compound	symmetry	case	theory	remark	result
orthorhombic AlGaNiRu	#47	-	N12	-	incompressibility 201 GPa
Pd3AuP8	R-3	neutral P vacancy (next to 1 Au, 1 P and 2 Pd), 24-atom cell, from the pure elements	vdW-DF-C09	doubtful: it includes the strain energy of another functional's geometry	E_form 1.75 eV
hexagonal Ga2Ti6As	#189	-	DFT-r2SCAN	-	formation enthalpy -0.63 eV atom⁻¹
Fe7Ni3	C2/m	(100) surface, 12.6 Å film	DFT-PBEsol	-	E_vac − EF 4.44 eV
tetragonal PtZr2Ge2	#127	Pt_{Ge}⁰ defect, 30-atom cell, chemical potentials of the pure elements	revTPSS	doubtful: it includes the strain energy of another functional's geometry	E_form -0.05 eV
monoclinic ordered Ga0.875Al0.125P	#6	V_{P}⁰ defect (site 4 of 6), 32 atoms/cell	DFT-PBEsol	doubtful: the moment doesn't fit the electron count, so bands are partly filled on this k-mesh	theoretical largest eigenvalue gap in the neighborhood of the Fermi level 0.791 eV; theoretical highest occupied to lowest unoccupied eigenvalue gap 0.000 eV
cubic Al3FeBa	#221	Cu_{Fe} defect, on 1 of 7 sublattice sites	DFT-PBEsol	-	average DOS within approximately ±0.4 eV of the Fermi level 0.388 states/eV per atom
MgNbRuAl	F-43m	neutral Al-on-Nb antisite, 32-atom cell, from the pure elements	MACE-MPA-0 (machine-learned potential)	-	E_form -0.07 eV